Calculated properties

| Crystal | System | Theory | Remark | Result |
|---|---|---|---|---|
| interstitial H at the Σ11 (113)[1-10] symmetric tilt grain boundary in L12 Al3Sc | area per solute atom of 1.11 nm² | RPBE | not checked against measurements | segregation energy for the energetically preferred site, interstitial solute in bulk Al3Sc as reference (negative = stable segregation) -0.73 eV |
| interstitial carbon at the coincidence boundary between Al3Sc(111) and the Ta-terminated (0001) surface of WC-type TaN | most stable interstitial site, solute density one per 0.87 nm², cells matched 1:4 at the surfaces, in-plane twist 0°, TaN strains -1.6% and -1.6% | DFT-r2SCAN | not checked against measurements; an idealized interface, with no sites tried inside the TaN | segregation energy relative to an interstitial site in bulk Al3Sc (negative = favourable) -0.63 eV |
| interstitial H segregated to the Al3Sc(111)/α-quartz SiO2(0001) interface with O termination of the SiO2 | 0.87 nm² of interface per solute atom, surface cell ratio 3:4, relative rotation 30°, residual SiO2 strain 1.7% / 1.7% | RPBE | not checked against measurements; an idealized interface, with no sites tried inside the SiO2; the partner has distorted; a lower structure may exist | segregation energy for the energetically preferred site, interstitial solute in bulk Al3Sc as reference (negative = stable segregation) -1.24 eV |
| interstitial B at the coincidence interface of Al3Sc(111) with two sheets of graphene | solute density one per 0.87 nm², 3:16 coincidence cell, 30° rotation, graphene strained by 1.8% and 1.8% | r2SCAN+rVV10 | not checked against measurements; an idealized interface, with no sites tried inside the graphene | segregation energy for the energetically preferred site, interstitial solute in bulk Al3Sc as reference (negative = stable segregation) -0.98 eV |
| interstitial C at the Al3Sc(111)/Ti(0001) coincidence interface | area per solute 0.87 nm², surface cell ratio 1:4, relative rotation 0°, residual Ti strain -1.6% / -1.6% | RPBE | not checked against measurements; an idealized interface, with no sites tried inside the Ti | segregation energy for the energetically preferred site, interstitial solute in bulk Al3Sc as reference (negative = stable segregation) -1.29 eV |
| interstitial N at the coincidence interface of Al3Sc(111) with N-terminated TiN(111) | 0.87 nm² of interface per solute atom, surface cell ratio 1:4, relative rotation 0°, residual TiN strain -3.4% / -3.4% | DFT-r2SCAN | not checked against measurements; an idealized interface, with no sites tried inside the TiN | segregation energy for the energetically preferred site, interstitial solute in bulk Al3Sc as reference (negative = stable segregation) -0.22 eV |
| interstitial N at the metastable form of the coincidence interface of Al3Sc(111) with N-terminated wurtzite AlN(000-1) | 1.16 nm² of interface per solute atom, surface cell ratio 4:13, relative rotation 13.9°, residual AlN strain 3.2% / 3.2% | DFT-PBEsol | not checked against measurements; an idealized interface, with no sites tried inside the AlN; the clean interface may be only metastable | segregation energy for the energetically preferred site, interstitial solute in bulk Al3Sc as reference (negative = stable segregation) -1.74 eV |
| interstitial O at the Al3Sc(111)/Ru(0001) coincidence interface | area per solute 0.87 nm², surface cell ratio 3:13, relative rotation 16.1°, residual Ru strain 2.7% / 2.7% | RPBE | not checked against measurements; an idealized interface, with no sites tried inside the Ru | segregation energy for the energetically preferred site, interstitial solute in bulk Al3Sc as reference (negative = stable segregation) -0.46 eV |